Calculated properties

## ordered Hf0.5Ti0.5SSe, sheet, +2.4% uniaxial strain along the shortest lattice vector, other dimensions fixed
r2SCAN results
ionization energy: 5.89 eV

## SnGeSeTe, sheet
r2SCAN results
remark: doubtful
ionization energy: 4.53 eV

## GaCl3, sheet
HSE06 results
ionization energy: 8.99 eV

## Sn2Se3S, sheet
PW91 results
ionization energy: 6.20 eV

## SbI3, sheet, in-plane strain: -0.8%, biaxial
PBEsol results
ionization energy: 6.06 eV

## Hf2PtS5Se, sheet, ΔL/L0 = +2% along the in-plane direction orthogonal to a shortest lattice vector, other dimensions clamped
HSE06@PBE results
remark: doubtful
ionization energy: 6.49 eV

## GaSe, sheet
r2SCAN results
ionization energy: 6.04 eV

## MoW3S2Se6, sheet, -1% biaxial strain in its plane
r²SCAN+rVV10 results
remark: doubtful
ionization energy: 5.65 eV